DFT results

NbPSe (#71) / r2SCAN meta-GGA / mean density of states in a window of roughly ±0.2 eV centred on EF 0.409 states/eV per atom
SnBi2Te4, sheet / DFT (PBE) / ionization potential (IP) 5.14 eV
Hf2TiS6 (#164), +1.6% (0001) biaxial strain, out-of-plane dimension fixed / optB88-vdW / directionally averaged hole effective mass (harmonic mean) 0.655 m0
Ge2Si (#119), +2% biaxial strain parallel to (110) / DFT (PBEsol) (remark: doubtful: the gap is so narrow that the bands may be crossed or inverted) / theoretical minimum direct energy gap 0.380 eV